DFT results

DFT-r2SCAN gives NiTbSiH2(11-24) (space group P63/mmc) (no spin) a γ_surf of 1.54 J/m2.
DFT-HSE06 predicts that CuBe2AlTe3Se (space group P1) has a theoretical band gap Eg of 2.30 eV.
r2SCAN+U predicts that VO2 (space group C2/c) has a modulus of rigidity (G) of 58 GPa and a modulus of elasticity of 147 GPa.
DFT-HSE06 predicts that Cd2MgTe3 (space group Cmc21) (carriers: holes) has a mh* in the lightest direction (HSE06) of 0.64 m0, a largest eigenvalue of the HSE06 hole effective mass tensor of 1.01 m0, an assured m*_DOS,h (HSE06) of 0.69 m0, a hole Fermi surface complexity factor (HSE06) of 0.9, an assured Nv*K* for holes (HSE06) of 0.9 and a minimum same-k energy spacing between the topmost valence band and the next near the valence band maximum in HSE06 of 0.04 eV.
r2SCAN+rVV10 predicts that 4H-SiC has an electron band mass of 0.36 m0. Experiment gives it an electron mass of 0.36 m_e (4H, conductivity).
rev-vdW-DF2 gives Zr5Pb6Se16 (space group C2/m) a net magnetic moment μ of 0.00 μ_B/atom.
DFT-HSE06 predicts that Sn2BaO5 (space group P-1) has a theoretical band gap Eg of 4.29 eV.
DFT-HSE06 gives Sr2Ag3AsO6 (space group C2/m) a theoretical band gap Eg of 2.25 eV.